First-principles data

(11-20)-oriented AlHfN2F surface [P-6m2], 11.6 Å film; revPBE; theoretical lowest direct band-gap energy E_dir 0.645 eV
(11-20)-oriented ferroelectric LiNbO3 surface [R3c], 10.3 Å film; HSE06@PBE; theoretical lowest direct band-gap energy E_dir 5.125 eV; vs observed: bulk LiNbO3 (R3c): smallest direct gap = 3.8 eV (single crystal, optical absorption)